r2SCAN gives κ-carbide Co3AlC a magnetisation μ_0M of 0.65 T and a spin polarization at the Fermi level of -5 %.
r2SCAN+rVV10 gives MnPdTe3 [#6] a magnetisation μ_0M of 0.31 T and a spin polarization at the Fermi level of 33 %.